Calculated properties

cubic ZnCd3Te4 (space group P-43m) by LAK (remark: doubtful: it includes the strain energy of another functional's geometry) => alloy formation enthalpy from the R3m parent compounds ZnTe and CdTe 8.671 meV/atom
Zn3CdTe4 (space group P-43m) by bond-order (force field) => alloy formation enthalpy from the R3m parent compounds ZnTe and CdTe 3.573 meV/atom